Calculated properties

- ordered Cs0.5Rb0.5HCl2 (I422, #97), (100) face, d_slab = 14.3 Å: r2SCAN meta-GGA surface formation energy 0.12 J m⁻²
- KRh2P2 (I4/mmm, #139), (101) face, d_slab = 3.7 Å: vdW-DF-cx (remark: doubtful: it includes the strain energy of another functional's geometry) surface formation energy 1.29 J m⁻²
- Ta5Fe (P4/mmm), (110) surface, 9.0 Å film: HISS (remark: doubtful: it includes the strain energy of another functional's geometry) surface formation energy 2.77 J m⁻²
- Ca4Zn3In (I4/mmm, #139), (100) face, d_slab = 7.8 Å: DFT-LDA (remark: doubtful: it includes the strain energy of another functional's geometry) surface formation energy 0.99 J m⁻²
- IrInO4 (P21/c, #14), (001) face, d_slab = 5.2 Å: r2SCAN+SOC (remark: doubtful: it includes the strain energy of another functional's geometry) surface formation energy 1.45 J m⁻²
- Zr2Ag3 (I4/mmm), (110) surface, 4.7 Å film: r2SCAN meta-GGA surface formation energy 1.43 J m⁻²
- Hf2ZrCoCu2Al3 (Amm2, #38), (110) face, d_slab = 5.6 Å: WC (remark: doubtful: it includes the strain energy of another functional's geometry) surface formation energy 2.52 J m⁻²
- BaPdCuGa2 (P4/nmm, #129), (110) face, d_slab = 4.4 Å: HSE06 hybrid DFT (remark: doubtful: it includes the strain energy of another functional's geometry) surface formation energy 0.70 J m⁻²
- BaCa4Zn (P4/mmm, #123), (110) face, d_slab = 8.1 Å: r2SCAN meta-GGA surface formation energy 0.45 J m⁻²
- LaRuGe3 (I4mm, #107), (100) face, d_slab = 4.4 Å: DFT (PBEsol) surface formation energy 1.28 J m⁻²
- VAlF5 (Immm), (001) surface, 7.6 Å film: r2SCAN meta-GGA surface formation energy 1.05 J m⁻²
- Ti2HfMoC4 (C2/m), (010) surface, 7.7 Å film: PET-OMAD-S (machine-learned potential) surface formation energy 3.38 J m⁻²